CoIn2 (P4/mmm) was studied in hybrid DFT (HSE06), where its K_0 equals 103 GPa.